Simulation summary

AlMe2(OiPr) adsorbed on bare GaN(10-10), coverage 1.01 per nm², intact / r2SCAN+rVV10 (remark: at best metastable, as a reacted form is lower in r2SCAN+rVV10) / shortest bond from adsorbate O to surface Ga: 1.93 Å / shortest bond from adsorbate Al to surface N: 1.93 Å / largest change in Al-O bond length on adsorption: 0.160 Å / largest change in C-O bond length on adsorption: 0.047 Å / largest change in Al-C bond length on adsorption: 0.029 Å